ordered GaP0.4As0.2Sb0.4 (I-4m2); HSE06; volume: 24 Å³ per atom
YClIBr (C2); PET-OMat-S+D3(BJ) (machine-learned potential); shear modulus (Hill average): 4.83 GPa; Young's modulus (Hill average): 12.51 GPa; highest zone-centre vibration of the computed cell: 253.5 cm⁻¹; energy of mixing from YClBr2 and YClI2 in the C2/m structure: 2.615 meV/atom; Poisson's ratio (Hill average): 0.295
Ca2SSe (R-3m), +1.5% uniaxial strain along [0001]; r²SCAN; mean transverse strain: -0.373 %
Pb4ZnS5 (R-3m); PET-MAD-S 1.6 (machine-learned potential); elastic constant C11: 59.12 GPa; elastic constant C12: 74.50 GPa; elastic constant C13: 49.74 GPa; elastic constant C33: 98.92 GPa; elastic constant C44: 27.81 GPa
H6OsTh (R-3m), at 2 GPa; PBEsol+SOC; lowest optical phonon at the zone centre (negative if imaginary): 77.14 cm⁻¹
WTlOIBr3 (Cm); r²SCAN+rVV10; formation energy: -1.1 eV per atom
ordered MgIn0.5Ga1.5O4 (R-3m); HSE06; calculated band gap: 4.5 eV
LiSe2Y (I41/amd); AM05; formation energy: -1.8 eV per atom
HfZrN2O (I4mm); DD-PBE0; calculated smallest direct gap: 3.334 eV
HfTe (Pnma); r²SCAN; volume: 24 Å³ per atom
HfMoZnZr (P4mm); r²SCAN; lattice constant a: 3.393 Å; lattice constant c: 6.402 Å; density: 9.713 g/cm³; mean distance to the nearest neighbour: 2.860 Å
AuCdCuGeS3Te (P1), at 1 GPa; MACE-MPA-0 (machine-learned potential); lowest optical phonon at the zone centre (negative if imaginary): 23.83 cm⁻¹
Cd5SSe3Te (I4mm); PBEsol (remark: without LO-TO splitting); highest zone-center phonon: 232 cm⁻¹
Au2HgScSi2 (P-6m2), +4.5% biaxial strain in the (0001) plane; r²SCAN; lattice constant a: 4.418 Å; lattice constant c: 6.860 Å; density: 9.963 g/cm³; mean distance to the nearest neighbour: 2.690 Å; shortest distance from Si to its first shell of neighbours: 2.519 Å; longest distance from Si to its first shell of neighbours: 2.845 Å
ordered Ni2Ge0.5Si0.5 (P4/mmm); HSE06; calculated band gap: 0.0 eV
Cr2MoN4V (P3m1); PBEsol+DMFT; largest lasting moment of a d shell in the paramagnet: 0.603 μB; largest instantaneous moment of a d shell: 1.992 μB; mass enhancement of the quasiparticles: 1.465
GePdS4 (P-1); HSE06+D3(BJ); volume: 18 Å³ per atom
CaPdO3 (P63mc), on the lattice of BaPdO3; HSE06; calculated smallest direct gap: 3.633 eV
BaMgAg2Si (I-4m2), on the lattice of BaMgAg2Al; PBEsol; lowest optical phonon at the zone centre (negative if imaginary): 63.05 cm⁻¹
Ag2BGaO4 (I-4); TASK (remark: doubtful); hole mass (harmonic mean over directions): 3.116 m_e
ordered Mg0.5Cd0.5Sc (Fm-3m); TPSS; density of states within about 0.2 eV of the Fermi level: 1.084 states/eV per atom; mean Fermi velocity: 2.377 10⁵ m/s
AuBr2Cl2K2 (Cmmm), -1.5% biaxial strain in the (001) plane; PET-OMAD-S (machine-learned potential); lowest optical phonon at the zone centre (negative if imaginary): 50.20 cm⁻¹
AgNCO (P21/m), -3% uniaxial strain along [100]; r²SCANh; calculated smallest direct gap: 4.341 eV
AgCuO2 (Pmmm); HSE06; density of states within about 0.2 eV of the Fermi level: 0.347 states/eV per atom; mean Fermi velocity: 3.304 10⁵ m/s